Simulation summary

NH2 on CN/Ir(111) at a precoverage of 6.8 CN/nm², 1.03 nm² cell; rev-vdW-DF2 (remark: the search may have missed a lower arrangement of the layer); q_Bader(ads): -0.05 e; change in surface work function after adsorption: -0.27 eV; harmonic ν_max of the adsorbate: 3251 cm^-1
trisilylamine adsorbed on GaN(0001), with OH on three in four of the top Ga atoms and H2O on the rest, coverage 0.95 per nm², intact; r2SCAN+rVV10 (remark: the slab has an unscreened polarization field; the surface is metastable, as it has a lower form); total Bader charge summed over the adsorbate atoms, net of nuclear charge: 0.02 e; adsorbate-induced shift of the vacuum level: 0.07 eV
SiH3SiHSiH3 adsorbed on Ni/Si-terminated NiSi(111) precovered with 0.6 iPr-dad per nm², 1.54 nm² cell, iPr-dad: 1,4-diisopropyl-1,4-diazabutadiene; rev-vdW-DF2; q_Bader(ads): -0.10 e; change in surface work function after adsorption: 0.17 eV; harmonic ν_max of the adsorbate: 2151 cm^-1
Rh(Me-amd)(CO)2 adsorbed on Rh(111) precovered with 5.1 C2H5 per nm², 1.57 nm² cell, Me-amd: N,N'-dimethylacetamidinate; rev-vdW-DF2 (remark: a ligand is bound by another atom than usual); q_Bader(ads): -0.43 e; change in surface work function after adsorption: -0.52 eV; harmonic ν_max of the adsorbate: 3049 cm^-1
CNH2 surface species on a NiAl(100) slab with aluminum termination; rev-vdW-DF2; q_Bader(ads): -2.04 e; ΔWF on adsorption, 1.0 nm² per adsorbate: -0.50 eV; harmonic ν_max of the adsorbate: 3348 cm^-1
CH3NCH2 adsorbate on Si-terminated NbSi2(10-12) bearing 5.9 C atoms nm⁻², 1.53 nm² cell; rev-vdW-DF2 (remark: the surface itself rearranges; the layer rearranges into a lower form than its reference; the layer has a lower arrangement that the search missed; the search may have missed a lower arrangement of the layer; the layer is metastable); q_Bader(ads): -1.29 e; change in surface work function after adsorption: -0.34 eV; harmonic ν_max of the adsorbate: 3033 cm^-1
PF/RuAl(110) with mixed Al/Ru termination; rev-vdW-DF2; q_Bader(ads): -0.32 e; ΔWF on adsorption, 1.01 nm² per adsorbate: 0.28 eV; harmonic ν_max of the adsorbate: 706 cm^-1
SiH3 on Mo(321) with 10.8 preadsorbed F atoms per nm², 1.11 nm² cell; rev-vdW-DF2 (remark: the layer rearranges into a higher form than its reference, and a lower one may exist); q_Bader(ads): -0.20 e; change in surface work function after adsorption: 0.24 eV; harmonic ν_max of the adsorbate: 2129 cm^-1
atomic Cl adsorbed on Ru/Si-terminated CsCl-type RuSi(110) precovered with 8.2 Cl per nm², 0.97 nm² cell; rev-vdW-DF2 (remark: the surface itself rearranges; the layer rearranges into a higher form than its reference, and a lower one may exist; the layer has a lower arrangement that the search missed; the search may have missed a lower arrangement of the layer); q_Bader(ads): -0.59 e; change in surface work function after adsorption: -0.18 eV; harmonic ν_max of the adsorbate: 270 cm^-1
ZrF2* on Si-terminated ZrSi2(021) (c < a < b); rev-vdW-DF2; q_Bader(ads): 0.45 e; ΔWF on adsorption, 0.92 nm² per adsorbate: 0.16 eV; harmonic ν_max of the adsorbate: 625 cm^-1
AlMe2(OiPr) adsorbed on Ge(100)-(2×1), with one OH and one H on each dimer, and every OH on the same side of the row, coverage 0.78 per nm², intact; r2SCAN+rVV10; total Bader charge summed over the adsorbate atoms, net of nuclear charge: 0.04 e; adsorbate-induced shift of the vacuum level: 0.26 eV
atomic H on Co–Si-terminated CoSi(100) in the presence of 3.4 adsorbed CH2CHCH2 per nm², 1.17 nm² cell; rev-vdW-DF2; q_Bader(ads): -0.25 e; change in surface work function after adsorption: -0.02 eV; harmonic ν_max of the adsorbate: 1350 cm^-1
SiHCl3 on the Si-terminated IrSi(011) surface (axes b < a < c) with a precoverage of 7.6 Si per nm², 1.57 nm² cell; rev-vdW-DF2; q_Bader(ads): -0.06 e; change in surface work function after adsorption: 0.09 eV; harmonic ν_max of the adsorbate: 2184 cm^-1
Co(iPr-dad)2 adsorbed on Si-terminated CoSi2(111) precovered with 0.7 iPr-dad per nm², 1.49 nm² cell, iPr-dad: 1,4-diisopropyl-1,4-diazabutadiene; rev-vdW-DF2; q_Bader(ads): 0.13 e; change in surface work function after adsorption: -0.51 eV; harmonic ν_max of the adsorbate: 3071 cm^-1
SiH3SiH2SiH2 adsorbed on Si-terminated C54-TiSi2(111) precovered with 3.9 (Cp) per nm², 1.82 nm² cell; rev-vdW-DF2 (remark: an adsorbed state may be short-lived; the layer has a lower arrangement that the search missed); q_Bader(ads): -0.08 e; change in surface work function after adsorption: -0.08 eV; harmonic ν_max of the adsorbate: 2164 cm^-1
Ru(cyclo[CCHCHCHCH])(C2H5)(CO)2 on Ru(10-11); rev-vdW-DF2 (remark: a ligand is bound by another atom than usual; an adsorbate's ring lies on the surface, and has nearly left its metal; some starts fell apart, so it may be short-lived); q_Bader(ads): -1.11 e
SiH2Cl2 adsorbed on bare RuO2(110), coverage 0.85 per nm², intact; r2SCAN+rVV10 (remark: the slab's magnetism is unchecked; the slab's magnetism is probably much exaggerated; at best metastable, as a reacted form is lower in r2SCAN+rVV10); total Bader charge summed over the adsorbate atoms, net of nuclear charge: 0.17 e; Φ(with adsorbate) − Φ(without adsorbate): -0.89 eV; size of the Hirshfeld-partitioned spin moment on the adsorbed species: 0.00 μB
CoCp2 adsorbed on fluorinated monoclinic ZrO2(-111), with 18.0 F per nm², coverage 0.75 per nm², intact; r2SCAN+rVV10 (remark: the gap nearly closes, so it's sensitive to the cell and method; the surface is metastable, as it has a lower form; a bond of the surface opens); total Bader charge summed over the adsorbate atoms, net of nuclear charge: 0.97 e; adsorbate-induced shift of the vacuum level: -2.72 eV; size of the Hirshfeld-partitioned spin moment on the adsorbed species: 0.00 μB
XeF2/r-TiO2(110) (clean), coverage 0.87 per nm², intact; r2SCAN+rVV10 (remark: at best metastable, as a reacted form is lower in r2SCAN+rVV10); total Bader charge summed over the adsorbate atoms, net of nuclear charge: 0.04 e; adsorbate-induced shift of the vacuum level: -0.55 eV
OH adsorbed on hydroxylated α-Al2O3(1-102), with 4.1 terminal OH and 4.1 bridging OH per nm², coverage 0.82 per nm², intact; r2SCAN+rVV10 (remark: a bond of the surface opens); total Bader charge summed over the adsorbate atoms, net of nuclear charge: -0.78 e; adsorbate-induced shift of the vacuum level: 0.15 eV; size of the Hirshfeld-partitioned spin moment on the adsorbed species: 0.02 μB
InMe3 adsorbed on bare Si(111), with adatoms and rest atoms (2×2), coverage 0.65 per nm², intact; r2SCAN+rVV10 (remark: at best metastable, as a reacted form is lower in r2SCAN+rVV10); total Bader charge summed over the adsorbate atoms, net of nuclear charge: -0.25 e; adsorbate-induced shift of the vacuum level: 0.49 eV
CH3C(CH3)N surface species on a Ni2Al3(10-11) slab with aluminum termination; rev-vdW-DF2; q_Bader(ads): -2.33 e; ΔWF on adsorption, 1.21 nm² per adsorbate: -0.20 eV; harmonic ν_max of the adsorbate: 2988 cm^-1
RuCp2 adsorbed on bare β-Si3N4(10-10), coverage 0.76 per nm², intact; r2SCAN+rVV10; total Bader charge summed over the adsorbate atoms, net of nuclear charge: 0.54 e; adsorbate-induced shift of the vacuum level: -2.35 eV
CH2C(O)CHCCH adsorbed on the Al/Ir-terminated (110) surface of IrAl precovered with Al at 11.7 nm⁻², 1.02 nm² cell; rev-vdW-DF2 (remark: the surface itself rearranges); q_Bader(ads): -3.31 e; change in surface work function after adsorption: -0.44 eV; harmonic ν_max of the adsorbate: 3088 cm^-1
Hf(CpH)(NH2) adsorbed on Hf/N-terminated HfN(100); rev-vdW-DF2; q_Bader(ads): -0.39 e; ΔWF on adsorption, 1.03 nm² per adsorbate: 0.46 eV; harmonic ν_max of the adsorbate: 3403 cm^-1
HNMe2 adsorbed on bare diamond(100), with symmetric dimers (2×1), coverage 0.99 per nm², intact; r2SCAN+rVV10 (remark: electrons probably enter the slab's conduction band, so it's sensitive to the cell and method); total Bader charge summed over the adsorbate atoms, net of nuclear charge: 0.36 e; adsorbate-induced shift of the vacuum level: -1.37 eV
HBr adsorbed on AlN(10-10), with one F on each top Al and one H on each top N, coverage 1.08 per nm², intact; r2SCAN+rVV10; total Bader charge summed over the adsorbate atoms, net of nuclear charge: 0.04 e; adsorbate-induced shift of the vacuum level: -0.13 eV
CH3C(CH2)NCCH3 adsorbed on Al/Cu-terminated θ-CuAl2(101); rev-vdW-DF2; q_Bader(ads): -1.74 e; ΔWF on adsorption, 1.41 nm² per adsorbate: -0.59 eV; harmonic ν_max of the adsorbate: 3023 cm^-1
Si3H8 adsorbed on Si-terminated tetragonal WSi2(112) precovered with 6.4 Br per nm², 1.24 nm² cell; rev-vdW-DF2 (remark: the surface itself rearranges; the layer has a lower arrangement that the search missed); q_Bader(ads): 0.00 e; change in surface work function after adsorption: 0.01 eV; harmonic ν_max of the adsorbate: 2166 cm^-1
pyridine molecule adsorbed on bare Ni(100), coverage 1.04 per nm², intact; r2SCAN+rVV10; total Bader charge summed over the adsorbate atoms, net of nuclear charge: -0.53 e; Φ(with adsorbate) − Φ(without adsorbate): -0.78 eV; size of the Hirshfeld-partitioned spin moment on the adsorbed species: 0.22 μB
Ru(η5-C5H5)2 adsorbed on clean Cu(110), coverage 0.93 per nm², intact; r2SCAN+rVV10 (remark: partly dissociated, with a bond stretched by over 18%); total Bader charge summed over the adsorbate atoms, net of nuclear charge: -0.50 e; Φ(with adsorbate) − Φ(without adsorbate): -1.07 eV
Al(C2H5)3Cl* on Al/Cu-terminated η2-CuAl(001), Miller indices in the b < c < a setting; rev-vdW-DF2; q_Bader(ads): -0.88 e; ΔWF on adsorption, 1.23 nm² per adsorbate: -0.22 eV; harmonic ν_max of the adsorbate: 3001 cm^-1